First-principles data

Within r2SCAN+rVV10, the reaction SiMe3(NMe2) → SiMe3* + NMe2* (dissociative adsorption) on GaAs(110) surface, no adsorbates or surface termination groups (1.35 nm² surface cell) is found to have a transition-state interatomic distance of the Si–As bond made in the reaction of 2.66 Å, a transition-state interatomic distance of the N–Ga bond made in the reaction of 2.03 Å, a transition-state interatomic distance of the Si–N bond broken in the reaction of 2.20 Å and a lower bound on the imaginary vibrational wavenumber of the transition state of 85 cm^-1.